Compound  Space group  System  Theory  Result
BiAsO3  P21/c, No. 14  -  r²SCAN  electronic permittivity by r2SCAN 4.72
Ca3As2O6  R-3  (10-11) surface  r²SCAN  ionization potential 5.57 eV